According to PBEsol, Ti2Ta2Ge3Si5 (space group C2, no. 5) has a mean density of states in a window of roughly ±0.4 eV centred on E_F of 0.316 states/eV per atom.

At the HISS level, La2Pt4ZnGa3 (space group P-4m2, no. 115) shows a mean density of states in a window of roughly ±0.4 eV centred on E_F of 0.529 states/eV per atom.

According to MS0, a neutral O vacancy (next to 1 Fe) in Ba3FeBi2O9 (space group P-3m1) (30-atom cell) has a mean density of states in a window of roughly ±0.4 eV centred on E_F of 0.079 states/eV per atom, a spin polarisation near the Fermi level of 11.35 %, a total spin moment per cell of 5.956 μB and a largest on-site spin moment of 3.203 μB.

According to r2SCAN, Li_Al (site 1 of 3) in orthorhombic MnAl6 (site fraction 1/24) has a mean density of states in a window of roughly ±0.4 eV centred on E_F of 0.384 states/eV per atom.

At the r2SCAN level, SrRh3Zn2 (space group P6/mmm, no. 191) shows a mean density of states in a window of roughly ±0.4 eV centred on E_F of 0.974 states/eV per atom, a G_VRH of 53.01 GPa, a Young's modulus (Voigt–Reuss–Hill average) of 139.6 GPa, an elastic stiffness constant C11 of 180.4 GPa, an elastic stiffness constant C12 of 94.44 GPa and an elastic stiffness constant C13 of 91.94 GPa.

At the SOGGA level, Mn_V (12-fold site) in LaVOSe2 (space group C2/m, no. 12) (site fraction 1/6) shows a mean density of states in a window of roughly ±0.4 eV centred on E_F of 0.560 states/eV per atom, a spin polarisation near the Fermi level of 90.68 %, a total spin moment per cell of 14.12 μB and a largest on-site spin moment of 3.812 μB.

According to TM, Ga_Al (site 2 of 3) in InAl3N2P2 (space group P3m1, no. 156) (site fraction 1/12) has a mean density of states in a window of roughly ±0.4 eV centred on E_F of 0.114 states/eV per atom.

According to PBEsol, V_Co^{0} in Hf2MnCo3 (space group R-3m, no. 166) (cell size N_atoms = 24) has a mean density of states in a window of roughly ±0.4 eV centred on E_F of 1.121 states/eV per atom, a spin polarisation near the Fermi level of 0.08 %, a total spin moment per cell of 10.77 μB and a largest on-site spin moment of 1.970 μB.

According to TM, a neutral Te interstitial in Pd2Te3 (space group P-3m1) (30-atom cell) has a mean density of states in a window of roughly ±0.4 eV centred on E_F of 0.538 states/eV per atom.

According to HSE06, V_Al^{0} (site 1 of 8) in TiW2MoAl12 (space group Pmm2, no. 25) (cell size N_atoms = 32) has a mean density of states in a window of roughly ±0.4 eV centred on E_F of 0.114 states/eV per atom.

According to BEEF-vdW, Ni substituting for Pt in PtAu (space group R-3m) (1 in 16) has a mean density of states in a window of roughly ±0.4 eV centred on E_F of 0.767 states/eV per atom.

According to r2SCAN, P_Pt^{0} in SrLaPt2P2 (space group P63/mmc, no. 194) (cell size N_atoms = 36) has a mean density of states in a window of roughly ±0.4 eV centred on E_F of 0.308 states/eV per atom.

At the BEEF-vdW level, Hf2Ta2Se7Te (space group Pm, no. 6) shows a mean density of states in a window of roughly ±0.4 eV centred on E_F of 0.393 states/eV per atom.

According to PBEsol, Ba2Pd3AuIn4 (space group C222, no. 21) has a mean density of states in a window of roughly ±0.4 eV centred on E_F of 0.568 states/eV per atom.

According to HSE12, Zr6VTe2 (space group P-62m, no. 189) has a mean density of states in a window of roughly ±0.4 eV centred on E_F of 0.487 states/eV per atom.

According to r2SCAN+SOC, Ag substituting for Cu (10-fold site) in YHfCu4 (space group P4/mmm) (12.5% Ag) has a mean density of states in a window of roughly ±0.4 eV centred on E_F of 0.364 states/eV per atom.

According to PBEsol, Co2Cu5Al (space group R-3m, no. 166) has a mean density of states in a window of roughly ±0.4 eV centred on E_F of 0.674 states/eV per atom, a spin polarisation near the Fermi level of -46.76 %, a G_VRH of 69.92 GPa, a Young's modulus (Voigt–Reuss–Hill average) of 184.2 GPa, an elastic stiffness constant C11 of 287.4 GPa and an elastic stiffness constant C12 of 127.9 GPa.

According to r2SCAN, Pb_Ni in HfNi2Si2 (space group I4/mmm, no. 139) (Pb doping level: 10%) has a mean density of states in a window of roughly ±0.4 eV centred on E_F of 0.388 states/eV per atom.

At the AM05 level, Au substituting for Ag in Pt3Ag (space group P-6m2) (1 in 9) shows a mean density of states in a window of roughly ±0.4 eV centred on E_F of 1.172 states/eV per atom.

At the LDA level, Ba3Sr2CaPd3Ag3 (space group C2) shows a mean density of states in a window of roughly ±0.4 eV centred on E_F of 0.514 states/eV per atom.

At the PBEsol level, Sn3Si2 (space group Imma, no. 74) shows a mean density of states in a window of roughly ±0.4 eV centred on E_F of 0.134 states/eV per atom, a G_VRH of 29.70 GPa, a Young's modulus (Voigt–Reuss–Hill average) of 75.61 GPa, a Hill-averaged Poisson ratio of 0.273, a Vickers hardness (empirical model) of 4.485 GPa and a speed of sound (longitudinal, polycrystalline) of 4.426 km/s.

According to r2SCAN+SOC, Na_Pt in sudovikovite (PtSe2) (site fraction 1/18) has a mean density of states in a window of roughly ±0.4 eV centred on E_F of 0.215 states/eV per atom.

At the HSE06 level, Sn substituting for Ti (14-fold site) in Ti6In2N (space group P4/mmm) (8.33% Sn) shows a mean density of states in a window of roughly ±0.4 eV centred on E_F of 0.740 states/eV per atom.

According to r2SCAN, Ta2VN3 (space group P-6m2, no. 187) has a mean density of states in a window of roughly ±0.4 eV centred on E_F of 0.094 states/eV per atom.